## PdAuIn2 (P4/mmm), at 10 GPa
PBEsol results
remark: without LO-TO splitting
top zone-centre optical mode: 175 1/cm

## defect chalcopyrite manganese gallium selenide, -3.6% biaxial strain in the (001) plane, other dimensions held
B3LYP results
lowest zone-centre optic mode frequency (negative when imaginary): 77.23 1/cm

## AgAl2O3Cl (Cm)
PBEsol results
average electron effective mass: 0.37 m_e

## copper scandium indium oxide Cu3ScIn2O6 (C2/m, #12)
LDA results
calculated energy gap: 1.28 eV